r2SCAN+rVV10 gives orthorhombic BaP4Te2 (space group Pnma) a m_e* (DOS) of 0.59 m0, a CB effective density of states at 300 K of 1.2e+19 cm⁻³, an energy separation to the next conduction band of 0.02 eV, an effective hole mass of 0.71 m0, a density of states effective mass of holes of 2.0 m0 and an effective density of states for holes at T = 300 K of 7.4e+19 cm⁻³.

r2SCAN meta-GGA predicts that Ag2S (space group P212121) has a colour parameter L* of 66, an a* of -2, a CIE b* of -3 and a CIELAB chroma of 4.

r2SCAN meta-GGA predicts that trigonal BaNi2P2Sr (space group P-3m1) has a C11 of 145 GPa, a C12 of 64.0 GPa, a C13 of 42.9 GPa, a C33 of 131 GPa, a C44 of 37.5 GPa and a C14 of 2.6 GPa.

r2SCAN meta-GGA predicts that Y2CoIr3Ga4 (space group P-4m2) has a formation enthalpy of -0.7 eV per atom.

r2SCAN+rVV10 predicts that Ba4SiP4 (space group P42/nmc) has an average QTAIM atomic volume of Ba of 29.2 Å3, an average QTAIM atomic volume of Si of 9.9 Å3 and an average QTAIM atomic volume of P of 37.4 Å3.

r2SCAN meta-GGA predicts that Ca2Rh3Pt (space group R-3m) has a DOS at E_F with SOC of 0.72 per eV per atom and an atomization energy per atom with SOC of 4.80 eV per atom.

r2SCAN shifted to the HSE06 gap + spin-orbit coupling predicts that orthorhombic Bi2Se4Sn (space group Cmcm) has a calculated absorption edge offset above E_g of 0.26 eV, an E_onset (direct absorption, α = 10/μm) of 1.14 eV, a direct optical absorption coefficient α at λ = 589 nm of 56 per μm and an ideal solar cell efficiency η (thickness L = 0.5 μm, direct absorption) of 6.8 %.

r2SCAN meta-GGA predicts that MgPdSn3 (space group C2/m) (remark: metallic, and in good metals electrons carry most of the heat) has a Pugh ratio (K/G) of 2.94, a longitudinal sound velocity v_L of 3.71 km/s, a transverse acoustic velocity of 1.79 km/s, an average acoustic velocity of 2.02 km/s, a Debye temperature of 209 K and a minimum lattice contribution to the thermal conductivity of 0.49 W m-1 K-1.

r2SCAN+rVV10 shifted to the HSE06 gap gives monoclinic MnS4Ti (space group P2/m) a calculated absorption edge offset above E_g of 0.38 eV, an E_onset (direct absorption, α = 10/μm) of 1.10 eV, a direct optical absorption coefficient α at λ = 589 nm of 32 per μm and an ideal solar cell efficiency η (thickness L = 0.5 μm, direct absorption) of 12.5 %.

r2SCAN+U gives tetragonal Mg30NiO32Sr (space group P4/mmm) a m_e* (DOS) of 9.3 m0, a CB effective density of states at 300 K of 7.1e+20 cm⁻³, a splitting between the lowest CB and the next like-spin CB of 0.07 eV, an absolute energy difference between the majority- and minority-spin conduction band edges of 0.65 eV, an effective hole mass of 12 m0 and a density of states effective mass of holes of 5.3 m0.

r2SCAN meta-GGA gives orthorhombic Ca5Cu2Sn5 (space group Immm) a plasma frequency ω_p of 3.46 eV, an rms Fermi velocity ⟨v_F²⟩^(1/2) of 5.34 ×10⁵ m/s, a ρ_0λ product of 23.7 ×10⁻¹⁶ Ω m², a minimum plasma frequency of 3.38 eV, a largest principal plasma frequency of 3.55 eV and a ρλ along the most favorable axis of 22.9 ×10⁻¹⁶ Ω m².

r2SCAN meta-GGA gives hexagonal Co3SiTi2 (space group P63/mmc) a reflectance at 450 nm of 60 %, a reflectance at 550 nm of 57 %, a reflectance at 633 nm of 55 % and a reflectance at 650 nm of 55 %.

HSE06 hybrid DFT gives monoclinic GeOSe (space group P21/c) a calculated band gap of 3.0 eV.

r2SCAN meta-GGA gives orthorhombic Ir2RhSr2 (space group Immm) an average QTAIM atomic volume of Sr of 18.6 Å3, an average QTAIM atomic volume of Rh of 24.4 Å3 and an average QTAIM atomic volume of Ir of 25.8 Å3.

r2SCAN+U+rVV10 predicts that monoclinic Cl6LiMnSr (space group C2) has a J_s of 0.21 T.

r2SCAN+rVV10 gives tetragonal CdCl4KRb (space group I4mm) a nearest-neighbour Cd–Cl distance of 2.58 Å, a nearest-neighbour K–Cl distance of 3.11 Å and a nearest-neighbour Rb–Cl distance of 3.14 Å.

r2SCAN meta-GGA gives Sr5Ru2N7 (space group P-1) a m_h* at 7° from [1−10] of 3.8 m0, a m_h* at 19° from [110] of 5.2 m0 and a m_h at 13° to the (001) plane normal of 10 m0.

r2SCAN+rVV10 gives tetragonal Mn2RaSb2 (space group I4/mmm) an average QTAIM atomic volume of Ra of 32.8 Å3, an average QTAIM atomic volume of Mn of 16.2 Å3 and an average QTAIM atomic volume of Sb of 39.0 Å3.

r2SCAN + spin-orbit coupling predicts that Mg5PaN5 (space group C2/m) has a SOC-corrected r2SCAN band gap of 0.00 eV.

r2SCAN+rVV10 predicts that orthorhombic BaOSeSr (space group Pca21) has a zz component of the Se electric-field-gradient tensor in its principal axis system of 2.88 ×10²¹ V/m² and an EFG asymmetry (Se) of 0.63.

r2SCAN meta-GGA predicts that LuOsB4 (space group Pbam) has a nearest-neighbour B–B distance of 1.72 Å, a nearest-neighbour Os–B distance of 2.23 Å and a nearest-neighbour Lu–B distance of 2.60 Å.

r2SCAN+U+rVV10 gives orthorhombic H6NO6P2V (space group Cmc21) a m_e* of 19.00 m0.

r2SCAN meta-GGA gives tetragonal Cu2NdO8Sm3 (space group P4mm) a m_e* (DOS) of 1.6 m0, a CB effective density of states at 300 K of 5.1e+19 cm⁻³, a splitting between the lowest CB and the next like-spin CB of 0.07 eV, an effective hole mass of 0.50 m0, a density of states effective mass of holes of 1.9 m0 and an effective density of states for holes at T = 300 K of 6.7e+19 cm⁻³.

r2SCAN+rVV10 predicts that tetragonal NdSbSc (space group I4/mmm) has an average Bader charge of Nd of 1.20 e, an average Bader charge of Sc of 0.90 e and an average Bader charge of Sb of -2.11 e.

r2SCAN meta-GGA predicts that orthorhombic Au3PtSc4 (space group Pmmm) has a DOS at E_F with SOC of 0.60 per eV per atom.

r2SCAN meta-GGA gives orthorhombic Bi2Pd5Pt (space group Pbam) an unscreened Drude ħω_p of 3.82 eV, a lowest plasmon excitation energy of 18.27 eV, a plasmonic figure of merit −ε′/ε″ at 633 nm of 0.03, a solar absorptivity of the opaque material of 40 %, a visible light transmission (VLT) through a 10 nm film of 13 % and a bandwidth of hyperbolic dispersion of 0.00 eV.

r2SCAN meta-GGA gives monoclinic F5GaPb (space group C2/c) a nearest-neighbour Ga–F distance of 1.84 Å and a nearest-neighbour Pb–F distance of 2.40 Å.

r2SCAN meta-GGA predicts that monoclinic Mg2MnN4Nb (space group P2/m) has a C44 of 80.8 GPa, a C55 of 124 GPa, a C66 of 76.8 GPa, a C15 of -4.9 GPa, a C25 of -33.2 GPa and a C35 of -18.3 GPa.

r2SCAN meta-GGA gives orthorhombic Cu6LaMg6 (space group Immm) a nearest-neighbour Cu–Cu distance of 2.58 Å, a nearest-neighbour Mg–Cu distance of 2.69 Å and a nearest-neighbour La–Mg distance of 3.14 Å.

r2SCAN meta-GGA gives Rh2Ga9 (space group Pc) an optical dielectric constant (real part, 633 nm) of 4.7 and an imaginary part of the dielectric constant at a wavelength of 633 nm of 36.

HSE06 hybrid DFT predicts that monoclinic Cl2HgO2Pb2 (space group C2/m) has a calculated direct gap E_g^dir of 3.33 eV, a bandgap calculated with spin–orbit coupling (SOC) of 2.98 eV and a calculated minimum vertical band gap in the presence of SOC of 3.14 eV.

r2SCAN+rVV10 predicts that CsYBeTe3 (space group Cmcm) has a m_e* (DOS) of 0.73 m0, a CB effective density of states at 300 K of 1.6e+19 cm⁻³, an energy separation to the next conduction band of 0.25 eV, an effective hole mass of 0.46 m0, a density of states effective mass of holes of 0.83 m0 and an effective density of states for holes at T = 300 K of 1.9e+19 cm⁻³.